## bare W(110), reaction Mo(NtBu)2(NMe2)2 → Mo(NtBu)(NMe2)2* + NtBu* (Mo(NtBu)2(NMe2)2 = bis(tert-butylimido)bis(dimethylamido)molybdenum) at a full inhibitor layer of aniline (bound by aniline → C6H6N* + ½ H2; 2.7 per nm²), 1.48 nm² cell, gas at 10 Pa
transition-state theory on optB88-vdW//r2SCAN+rVV10 results
remark: not checked against measurements; from a constrained structure, not a true saddle; with estimated vibrations
log k (base 10, k in s⁻¹) for the surface reaction from the adsorbed state at 250 °C: -38.5

## clean Ru(10$\bar{1}$0) surface, reaction HfCl4 → HfCl4* (between the inhibitors) at a full inhibitor layer of (dimethylamino)trimethylsilane (bound by SiMe3(NMe2) → SiC5H14N* + ½ H2; 2.2 per nm²), supercell area of 0.92 nm²
r2SCAN+rVV10 results
remark: not checked against measurements; r2SCAN+rVV10's magnetism here may be an artefact
reaction energy from the separated reactants to the adsorbed products: -2.41 eV

## amorphous SiO2 with 4.1 OH per nm², tricarbonyl(trimethylenemethane)ruthenium adsorbed on a full inhibitor layer of benzoic acid (bound by PhCOOH + OH* → C7H5O2* + H2O; 3.4 per nm²), less one molecule per cell,, 1.45 nm² cell
transition-state theory on ωB97M-V//r2SCAN+rVV10 results
remark: not checked against measurements; one patch of a glass that a learned potential made; the slab has a lower form; with estimated vibrations
Arrhenius desorption activation energy of the intact molecule at 250 °C: 0.78 eV
log10 of the first-order rate constant for molecular desorption in s⁻¹ at 150 °C: 8.3
log10 of the first-order rate constant for molecular desorption in s⁻¹ at 250 °C: 10.1
log10 of the first-order rate constant for molecular desorption in s⁻¹ at 350 °C: 11.2

## amorphous HfO$_2$ with 6.7 OH per 100 Å² of surface, reaction O-H* + LaCp3 → O-La(C5H5)2* + CpH (LaCp3 = tris(cyclopentadienyl)lanthanum) at a full inhibitor layer of butanethiol (bound by BuSH + OH* → C4H9S* + H2O; 3.3 per nm²), supercell area of 1.19 nm²
ωB97M-V//r2SCAN+rVV10 results
remark: not checked against measurements; one patch of a glass that a learned potential made; the inhibitors move aside, over an unknown barrier
TS energy relative to separated reactants: 0.70 eV
activation energy from the adsorbed state: 2.18 eV
E$_{TS}$(inhibited) − E$_{TS}$(uninhibited), each at its best site: 1.83 eV
reaction energy from the separated reactants to the adsorbed products: 0.14 eV
net reaction energy with reactants and products at infinite separation: 0.47 eV

## clean Cu(110) surface, MoCl5 adsorbed, supercell area of 1.08 nm²
r2SCAN+rVV10 results
change in the cell's dipole moment on adsorption (positive if its positive end points outward): -0.77 e Å
Φ(with adsorbate) − Φ(without adsorbate): 1.15 eV
ΔE$_{ZPE}$ of adsorption: 0.01 eV
adsorption entropy ΔS$_{ads}$ at 250 °C and 1 bar, harmonic approximation: -194 J/(mol K)

## TiN(100) (clean surface), reaction [C5HF6O2]* + MoO2Cl2 → Cl* + [C5HF6O2]MoO2Cl* at a full inhibitor layer of hexafluoroacetylacetone (enol) (bound by Hhfac → C5HO2F6* + ½ H2; 2.8 per nm²), less one molecule per cell,, lateral cell area 1.78 nm², under 10 Pa of gas
transition-state theory on r2SCAN+rVV10 results
remark: not checked against measurements; from a constrained structure, not a true saddle; its electronic state is in doubt; no saddle was found; with estimated vibrations
log10 of the reactive sticking probability at 400 °C: 0.0

## amorphous Si3N4 with 4.3 NH2 and 4.3 NH per nm², tris(acetylacetonato)rhodium adsorbed, 2.33 nm² cell
rev-vdW-DF2//r2SCAN+rVV10 results
remark: not checked against measurements; one patch of a glass that a learned potential made; the slab has a lower form
molecular ΔE$_{ads}$ (negative for binding): -0.93 eV

## bare Mo(110), reaction Mo(CO)6 → Mo(CO)5* + CO* at a full inhibitor layer of hexanethiol (bound by HexSH → C6H13S* + ½ H2; 5.9 per nm²), 1.54 nm² cell, gas at 10 Pa
transition-state theory on optB88-vdW//r2SCAN+rVV10 results
remark: not checked against measurements; a structure isn't fully relaxed; from a constrained structure, not a true saddle; the final products' energy is unknown; the inhibitors move aside, over an unknown barrier; the top may be a constrained point on the way into the layer; with estimated vibrations
base-10 logarithm of the per-site net rate in s⁻¹ at 150 °C, assuming no competing reactions: -59.6
base-10 logarithm of the per-site net rate in s⁻¹ at 250 °C, assuming no competing reactions: -48.3
base-10 logarithm of the per-site net rate in s⁻¹ at 350 °C, assuming no competing reactions: -40.6

## hexagonal-phase La$_2$O$_3$(0001) hydroxylated to 10.0 OH groups/nm², reaction [C4H9S]* + MoCl5 → Cl* + [C4H9S]MoCl4 at a full inhibitor layer of butanethiol (bound by BuSH + OH* → C4H9S* + H2O; 5.8 per nm²), less one molecule per cell,, supercell area of 1.20 nm²
optB88-vdW//r2SCAN+rVV10 results
remark: not checked against measurements; in the adsorbed product the ligand only bridges to the surface; other bonds change too; the slab has a lower form; the surface has many forms, and lower ones may exist
reaction energy from the separated reactants to the adsorbed products: -1.57 eV

## amorphous Al$_2$O$_3$ with 7.2 OH per 100 Å² of surface, reaction O-H* + Ru(dmpd)2 → O-Ru(dmpd)* + Hdmpd (Ru(dmpd)2 = bis(2,4-dimethylpentadienyl)ruthenium), lateral cell area 2.22 nm², under 10 Pa of gas
transition-state theory on optB88-vdW//r2SCAN+rVV10 results
remark: not checked against measurements; one patch of a glass that a learned potential made; the slab has a lower form
log10 of the desorption rate constant of the gaseous product in s⁻¹ at 250 °C: 12.4